Calculated properties

A Ge-for-Sn substitution (GeSn) in Sn<sub>2</sub>FeNb<sub>6</sub> (P31m, trigonal) (1 in 6) was studied in PBEsol, where its density of states N(E) averaged over approximately E<sub>F</sub> ± 0.4 eV equals 0.762 states/eV per atom.

In<sub>4</sub>SiCS<sub>2</sub> (I-42m, tetragonal) was studied in LDA, where its polycrystalline longitudinal sound velocity equals 4.708 km/s, its transverse wave speed c<sub>T</sub> in a polycrystalline solid equals 2.473 km/s and its elastic Debye temperature θ<sub>D</sub> equals 289.0 K.

Within HSEsol, a 2D form of W<sub>2</sub>S<sub>3</sub>Se (P2<sub>1</sub>/m, monoclinic) (1 layer) (remark: doubtful) is found to have an E<sub>vac</sub> − E<sub>CBM</sub> of 3.88 eV.

Ir<sub>6</sub>Sc<sub>2</sub>B (Fm-3m, cubic) was studied in r2SCAN, where its density of states N(E) averaged over approximately E<sub>F</sub> ± 0.2 eV equals 0.416 states/eV per atom.

A neutral vanadium antisite on the In site (site 2 of 2) in AlIn<sub>2</sub>VO<sub>6</sub> (R3, rhombohedral) (40-atom cell) was studied in HISS, where its calculated maximum gap around the Fermi energy equals 4.059 eV, its calculated gap between the highest occupied and lowest unoccupied levels equals 4.059 eV, its net μ<sub>spin</sub> per cell equals 10 μ_B and its largest local magnetic moment (spin contribution) equals 1.705 μ_B.

an YLaO<sub>2</sub>Te(100) slab (I4mm, tetragonal) (8.0 Å film) was studied in r2SCAN+rVV10, where its calculated E<sub>g</sub>^dir equals 1.609 eV.

Si substituting for Ga in ZrCu2Ga (Fm-3m) (1 in 8) was studied in PBEsol, where its density of states N(E) averaged over approximately E<sub>F</sub> ± 0.4 eV equals 0.307 states/eV per atom.

A neutral Sn vacancy (site 1 of 5) in Sn5Ge11 (P1) (48-atom cell, Ge-rich) was studied in BEEF-vdW (remark: doubtful: it includes the strain energy of another functional's geometry), where its defect formation energy equals -0.70 eV.

Within r2SCAN, Sn<sub>3</sub>Pb<sub>3</sub>S<sub>4</sub>TeSe (Cm, monoclinic) (remark: doubtful: it includes the strain energy of another functional's geometry) is found to have a mixing enthalpy with respect to P3m1 Pb<sub>3</sub>Sn<sub>3</sub>S<sub>4</sub>Se<sub>2</sub> and P3m1 Pb<sub>3</sub>Sn<sub>3</sub>S<sub>4</sub>Te<sub>2</sub> of 4.225 meV/atom.

Within r2SCAN+rVV10, AlCr<sub>5</sub> (P4/mmm, tetragonal) (remark: doubtful) is found to have a magnetic moment of 0.49 μB/atom.

Within HSE06, a neutral missing Mo atom (VMo) (site 3 of 3) in SnMo<sub>3</sub>S<sub>6</sub>Se<sub>2</sub> (P3m1, trigonal) (36-atom cell, from the pure elements) (remark: doubtful: it includes the strain energy of another functional's geometry) is found to have a defect formation energy of 6.37 eV.

Within WC, a neutral Zn vacancy (site 2 of 6) in Zn2SSe (Cm) (24-atom cell) (remark: doubtful) is found to have a net μ<sub>spin</sub> per cell of 0.312 μ_B and a largest local magnetic moment (spin contribution) of 0.078 μ_B.